compound, symmetry, system, theory, result
HgIn4Te3, Pmn21, "(010) surface, ending in In2Te2 over Te", r2SCAN+rVV10, "In surface-atom displacement along the outward normal, referenced to the slab center -0.50 Å; Te surface-atom displacement along the outward normal, referenced to the slab center 0.12 Å"
4H-silicon carbide, -, substitutional Ti on the Si site complexed with substitutional As on the Si site, HSE06, "Eb for p-type limit, EF = Ev (positive means attraction) -0.03 eV; Eb for EF = Ev + Eg/2 (positive means attraction) -0.03 eV; Eb for n-type limit, EF = Ec (positive means attraction) 0.50 eV; Eb for neutral pair from neutral constituents (positive means attraction) 0.62 eV"